Compound & Space group & Case & Method & Surface energy [J/m²] \\
\hline
Fe2GeAs & P21/c & (110) surface & r2SCAN & 1.26 \\
BaPt5 & P6/mmm & (21-30) surface & r2SCAN & 1.49 \\